tetragonal ordered ZnTe0.5Se0.5 in P-4m2 | LDA (remark: doubtful: it includes the strain energy of another functional's geometry) | ΔH_mix relative to ZnTe (F-43m) and ZnSe (F-43m): 23.66 meV/atom